DFT results

Task: estimate the r2SCAN+U result for Co2Ta2O7 (C2/m, #12).
Answer: field gradient Vzz (Co) 5.43 ×10²¹ V/m², field gradient's asymmetry (Co) 0.23, quadrupole coupling size (Co) 55.2 MHz, highest NQR line (Co) 11.8 MHz, field gradient Vzz (Ta) 4.41 ×10²¹ V/m² and field gradient's asymmetry (Ta) 0.32

Task: estimate the r2SCAN meta-GGA result for Y13Ag2 (P-1).
Answer: field gradient Vzz (Ag) -3.40 ×10²¹ V/m² and field gradient's asymmetry (Ag) 0.91

Q: What does r2SCAN+rVV10 give for K2AgI3 (Pnma)?
A: The field gradient Vzz (Ag) is -0.60 ×10²¹ V/m² and the field gradient's asymmetry (Ag) is 0.87.

Task: estimate the r2SCAN meta-GGA result for MgPd4Sb2 (P4/mmm).
Answer: field gradient Vzz (Mg) -0.11 ×10²¹ V/m², field gradient's asymmetry (Mg) 0.00, quadrupole coupling size (Mg) 0.511 MHz, highest NQR line (Mg) 0.153 MHz, field gradient Vzz (Pd) -0.42 ×10²¹ V/m² and field gradient's asymmetry (Pd) 0.46

Task: estimate the r2SCAN meta-GGA result for Rh3BSb (P-1, #2).
Answer: field gradient Vzz (B) 0.49 ×10²¹ V/m², field gradient's asymmetry (B) 0.33, quadrupole coupling size (B) 0.481 MHz, highest NQR line (B) 0.245 MHz, field gradient Vzz (Sb) -13.6 ×10²¹ V/m² and field gradient's asymmetry (Sb) 0.20

Task: estimate the r2SCAN+rVV10 result for KCuAm2Se4 (Cmcm).
Answer: field gradient Vzz (K) 0.43 ×10²¹ V/m², field gradient's asymmetry (K) 0.28, quadrupole coupling size (K) 0.624 MHz, highest NQR line (K) 0.316 MHz, field gradient Vzz (Cu) 1.62 ×10²¹ V/m² and field gradient's asymmetry (Cu) 0.89

Q: What does r2SCAN meta-GGA give for PtTl2 (I4/mcm, #140)?
A: The field gradient Vzz (Tl) is -29.4 ×10²¹ V/m² and the field gradient's asymmetry (Tl) is 0.33.

Task: estimate the r2SCAN+rVV10 result for La4SnPS2 (P2/m).
Answer: field gradient Vzz (Sn) 1.48 ×10²¹ V/m², field gradient's asymmetry (Sn) 0.76, field gradient Vzz (P) 0.82 ×10²¹ V/m² and field gradient's asymmetry (P) 0.29

Q: What does r2SCAN meta-GGA give for YScAu6 (Pmm2)?
A: The field gradient Vzz (Y) is -1.36 ×10²¹ V/m², the field gradient's asymmetry (Y) is 0.97, the field gradient Vzz (Sc) is 0.71 ×10²¹ V/m², the field gradient's asymmetry (Sc) is 0.60, the quadrupole coupling size (Sc) is 3.79 MHz and the highest NQR line (Sc) is 0.781 MHz.

Q: What does r2SCAN+rVV10 give for K2Mn2C12O12·2H2O (P21/c, #14)?
A: The field gradient Vzz (K) is 1.04 ×10²¹ V/m², the field gradient's asymmetry (K) is 0.67, the quadrupole coupling size (K) is 1.52 MHz, the highest NQR line (K) is 0.815 MHz, the field gradient Vzz (Mn) is 4.04 ×10²¹ V/m² and the field gradient's asymmetry (Mn) is 0.50.

Q: What does r2SCAN meta-GGA give for MgNi2Ga5 (Immm, #71)?
A: The field gradient Vzz (Mg) is 2.06 ×10²¹ V/m², the field gradient's asymmetry (Mg) is 0.57, the quadrupole coupling size (Mg) is 9.93 MHz, the highest NQR line (Mg) is 2.82 MHz, the field gradient Vzz (Ni) is 1.80 ×10²¹ V/m² and the field gradient's asymmetry (Ni) is 0.60.

Task: estimate the r2SCAN meta-GGA result for CaMgSn (P4/nmm, #129).
Answer: field gradient Vzz (Ca) 0.69 ×10²¹ V/m², field gradient's asymmetry (Ca) 0.00, quadrupole coupling size (Ca) 0.685 MHz, highest NQR line (Ca) 0.147 MHz, field gradient Vzz (Mg) -0.28 ×10²¹ V/m² and field gradient's asymmetry (Mg) 0.00

Task: estimate the r2SCAN meta-GGA result for Y4FeSb (C2/c, #15).
Answer: field gradient Vzz (Fe) 1.24 ×10²¹ V/m², field gradient's asymmetry (Fe) 0.19, field gradient Vzz (Sb) 10.6 ×10²¹ V/m², field gradient's asymmetry (Sb) 0.01, quadrupole coupling size (Sb) 140 MHz and highest NQR line (Sb) 41.9 MHz

Task: estimate the r2SCAN meta-GGA result for Y3AlGe3 (Cmcm, #63).
Answer: field gradient Vzz (Al) -2.19 ×10²¹ V/m², field gradient's asymmetry (Al) 0.37, quadrupole coupling size (Al) 7.78 MHz and highest NQR line (Al) 2.27 MHz

Q: What does r2SCAN+U give for ZnNiHfO4 (Imma, #74)?
A: The field gradient Vzz (Zn) is -2.48 ×10²¹ V/m², the field gradient's asymmetry (Zn) is 0.24, the quadrupole coupling size (Zn) is 7.33 MHz, the highest NQR line (Zn) is 2.17 MHz, the field gradient Vzz (Ni) is 3.03 ×10²¹ V/m² and the field gradient's asymmetry (Ni) is 0.10.

Q: What does r2SCAN+rVV10 give for C16H14N2O4Zn (P-1, #2)?
A: The field gradient Vzz (Zn) is 1.89 ×10²¹ V/m², the field gradient's asymmetry (Zn) is 0.32, the quadrupole coupling size (Zn) is 5.57 MHz and the highest NQR line (Zn) is 1.64 MHz.